DFT results

[DLPNO-CCSD(T)/CBS//B3LYP-D4 plus ωB97M-V/SMD solvation] Si-Si bond cleavage in SiF3-SiH3 (a cluster model of silicon) by HF2⁻ in aqueous solution, 3 additional explicit water molecules, 1 M etchant, associative mechanism (remark: this method missed its lab check; the change with temperature is unreliable): decadic logarithm of the Eyring–Polanyi rate per bond in s⁻¹ at 80 °C with etchant at 1 mol dm⁻³ = 2.8